Computed values

We ran MACE-MPA-0 (machine-learned potential) on Zn4RuMn [Immm, no. 71] (remark: not the ground state) and found that its formation energy is -0.07 eV/atom.
We ran GAM on Pd3Se4 [C2/m, no. 12] (-1.5% [100] uniaxial strain) and found that its density of states within about 0.2 eV of the Fermi level is 0.484 states/eV per atom.
When La2NiSb [Pnma] is calculated with DFT-HSE06, the density of states within about 0.4 eV of the Fermi level is 0.613 states/eV per atom.
When Fe17La2 [R-3m, no. 166] (ε_biax = -1% in the (0001) plane) is calculated with DFT-PBEsol, the calculated band gap is 0.00 eV.
When MnNi7 [Cmmm] is calculated with PET-OMat-S (machine-learned potential), the bulk modulus is 176 GPa.
We ran DFT-PBEsol on Ni2RhFe [P4/mmm, no. 123] and found that its bulk modulus is 228 GPa.
When SnMg3O4 [R-3m] is calculated with SevenNet-0 (machine-learned potential), the volume is 11.0 Å³/atom.
When Li2SiS3 [Cmc2_1, no. 36] is calculated with DFT-PBEsol, the formation energy is -1.08 eV/atom.
We ran PET-MAD-S 1.6 (machine-learned potential) on TaTi3Bi2P2 [P3m1] (remark: without LO-TO splitting) and found that its highest zone-center phonon frequency is 410 cm-1.
When PtCeSi [I4_1md, no. 109] (external pressure of 3 GPa) is calculated with OFR2, the reflectance at 589 nm is 56.16 %, the refractive index at 589 nm is 2.428, the extinction coefficient at 589 nm is 3.225, the refractive index at 193 nm is 1.524 and the extinction coefficient at 193 nm is 1.933.
We ran DFT-PBEsol on BiSnCsBr6 [P-31m, no. 162] and found that its formation energy is -1.10 eV/atom.
We ran DFT-r2SCAN on BiAgRb2F6 [Fm-3m, no. 225] and found that its onset of strong absorption (10 per μm) is 3.588 eV, its reflectance at 589 nm is 6.792 %, its refractive index at 589 nm is 1.705, its extinction coefficient at 589 nm is 0.000, its refractive index at 193 nm is 1.631 and its extinction coefficient at 193 nm is 0.119.